First-principles data

When InSe₂O₅F (space group C222₁) is calculated with r²SCAN, the field gradient Vzz (In) is 7.00 ×10²¹ V/m², the field gradient's asymmetry (In) is 0.24, the quadrupole coupling size (In) is 131 MHz and the highest NQR line (In) is 21.7 MHz. When KCaCO₃F (space group P6̄m2) is calculated with r²SCAN, the field gradient Vzz (K) is -2.81 ×10²¹ V/m², the field gradient's asymmetry (K) is 0.00, the quadrupole coupling size (K) is 4.10 MHz, the highest NQR line (K) is 2.05 MHz, the field gradient Vzz (Ca) is -2.26 ×10²¹ V/m² and the field gradient's asymmetry (Ca) is 0.00.